First-principles data

When Co₃PtSi₈ (Pm3̄m, No. 221) is calculated with r²SCAN, the ρ_calc is 6.220 g/cm3, the mean nearest-neighbour (NN) spacing is 2.326 angstrom, the a is 5.421 angstrom, the average nearest-neighbor distance around Co (CN = 8) is 2.314 angstrom and the average nearest-neighbor distance around Pt (CN = 8) is 2.452 angstrom.

We ran LDA on SrSnS2 (Pm) and found that its volume is 24.9 A^3/atom.

When ferroelectric LiTaO₃ (R3c, No. 161) is calculated with MACE-MPA-0 (machine-learned potential), the E_form is -2.88 eV atom⁻¹. Measurements on it find a formation enthalpy of -1419.2 kJ/mol (hexagonal, 298 K).

When SnPbAuI₇ (P1, No. 1) is calculated with r²SCAN, the computed energy gap is 1.02 eV.

We ran PET-MAD-S 1.6 (machine-learned potential) on HgGa₄P₄S (R3m, No. 160) (remark: without LO-TO splitting) and found that its highest Γ-point phonon frequency is 385 cm-1.

We ran PBEsol on BeHg₄STe₄ (Imm2, No. 44) (remark: without LO-TO splitting) and found that its highest Γ-point phonon frequency is 404 cm-1.

We ran HSE06 on MgScAg2 (Fm-3m) and found that its E_form is -0.27 eV atom⁻¹.

When YMnSi (P4/nmm, No. 129) is calculated with r²SCAN, the net magnetization is 0.66 μ_B/atom.

When Ti₃WRu₄ (P4/mmm, No. 123) is calculated with HISS, the computed energy gap is 0.00 eV.

We ran rVV10 on Sn₂OH₂ (C2/m, No. 12) and found that its VRH shear modulus G is 9.91 GPa, its E_VRH is 24.70 GPa and its VRH Poisson's ratio is 0.246.

When TlAuI₂ (C2/m, No. 12) is calculated with r²SCAN, the a is 9.440 angstrom, the b is 6.190 angstrom, the length of lattice vector c is 6.376 angstrom, the ρ_calc is 6.441 g/cm3, the mean nearest-neighbour (NN) spacing is 2.730 angstrom and the β (conventional cell) is 115.0 deg.

We ran WC on AlNbO₄ (I4₁md, No. 109) (+1.5% shear deformation between [001] and [100]) and found that its computed energy gap is 2.15 eV.

When ordered Cd₀.₂₅Hg₀.₂₅Zn₀.₅S (I4̄2m, No. 121) is calculated with PET-OMat-S (machine-learned potential), the volume is 23.2 A^3/atom.

We ran LAK on Cs2Sb2SSe3 (P1) and found that its E_form is -0.84 eV atom⁻¹.

We ran r²SCAN on AlB₇N₈ (P3m1, No. 156) (biaxially strained by +1% in the (0001) plane) and found that its frequency of the lowest Γ-point optical mode (negative values denote imaginary frequencies) is 135.8 cm-1, its Tr(κL)/3 at 300 K is 216.2 W/(m·K), its κ_lat ⊥ c at 300 K is 272.1 W/(m·K), its phonon thermal conductivity along the c-axis at 300 K is 104.3 W/(m·K) and its isotropic average of the lattice thermal conductivity tensor at 300 K in the absence of isotopic disorder is 284.2 W/(m·K).

We ran PBEsol on ordered ZnSe₀.₅Te₀.₅ (P3m1, No. 156) and found that its frequency of the lowest Γ-point optical mode (negative values denote imaginary frequencies) is 27.74 cm-1, its Tr(κL)/3 at 300 K is 8.600 W/(m·K), its κ_lat ⊥ c at 300 K is 9.612 W/(m·K) and its isotropic average of the lattice thermal conductivity tensor at 300 K in the absence of isotopic disorder is 8.925 W/(m·K).

When Mg2CdTi3Ru3Ir3 (Imm2) is calculated with r²SCAN, the E_form is -0.53 eV atom⁻¹.

When AlInW2O8 (P-3m1) is calculated with GW (G0W0 from r2SCAN) (remark: doubtful: the step to a band edge, which was taken from another method's bands, may not hold here), the computed energy gap is 6.68 eV.

When Hf₃GeO₈ (Immm, No. 71) is calculated with r²SCAN, the frequency of the lowest Γ-point optical mode (negative values denote imaginary frequencies) is 57.51 cm-1, the average electronic part of the relative permittivity is 4.386 and the zero-frequency electronic refractive index (directional average) is 2.094.

When InGa5Sb6 (R3) (+1% biaxial strain in the (0001) plane) is calculated with PBEsol (remark: without LO-TO splitting), the highest Γ-point phonon frequency is 211 cm-1.

We ran PBEsol+D3 on AgCdAsO₄ (I4̄, No. 82) (remark: doubtful: it includes the strain energy of another functional's geometry) and found that its E_form is -0.88 eV atom⁻¹.

When Rb₂AgIrCl₆ (P3̄m1, No. 164) is calculated with PET-OMat-S (machine-learned potential), the E_form is -1.27 eV atom⁻¹.

When La₂MnO₄ (I4/mmm, No. 139) is calculated with r²SCAN (remark: not the ground state), the ρ_calc is 6.340 g/cm3, the mean nearest-neighbour (NN) spacing is 2.240 angstrom, the a is 4.072 angstrom, the length of lattice vector c is 12.53 angstrom and the Mn-site bond length averaged over the 4 nearest neighbours is 2.036 angstrom.

When orthorhombic Cu₂GeSe₃ is calculated with LDA, the DOS near EF (about ±0.2 eV) is 0.146 states/eV per atom.